Calculations on Mo2Ti2Si3Ge in Pm (+1% (001) biaxial strain) with LDA yield a density of states within about 0.2 eV of the Fermi energy of 0.535 states/eV per atom.
Calculations on NbWTe4 in P-6m2 (-1% (0001) biaxial strain) with LDA yield a density of states within about 0.2 eV of the Fermi energy of 0.585 states/eV per atom.
Calculations on YP in Fm-3m with PBEsol yield a density of states within about 0.2 eV of the Fermi energy of 0.114 states/eV per atom.
With PBEsol, we obtain for MgCo2O3 in P3m1 (at 16 gigapascals) (remark: doubtful) a density of states within about 0.2 eV of the Fermi energy of 0.620 states/eV per atom and a spin polarization near the Fermi level of -23.99 %.
With PBE, we obtain for PbSi4Ge5 in I-4m2 (+1% biaxial strain in the (001) plane) a density of states within about 0.2 eV of the Fermi energy of 0.058 states/eV per atom, an energy difference ΔE with respect to the unstrained lattice of 1.700 meV per atom and a mean biaxial stress (tension positive) of 1.139 GPa.
With PBEsol, we obtain for MoP (molybdenum phosphide) in I41md (lattice fixed to that of TaP) a density of states within about 0.2 eV of the Fermi energy of 0.656 states/eV per atom, an average electron speed at the Fermi level of 3.780 10⁵ m/s, an arithmetic mean of the Voigt and Reuss shear moduli of 98.75 GPa, a Young's modulus E in the Hill approximation of 245.4 GPa, an elastic stiffness c11 of 292.1 GPa and an elastic stiffness c12 of 104.2 GPa.
Calculations on ordered Hf0.5Ti0.5Si2 in Amm2 with PBE yield a density of states within about 0.2 eV of the Fermi energy of 0.231 states/eV per atom.
With r2SCAN, we obtain for RuNi in R-3m (+1.5% (0001) biaxial strain) a density of states within about 0.2 eV of the Fermi energy of 1.263 states/eV per atom and an average electron speed at the Fermi level of 3.915 10⁵ m/s.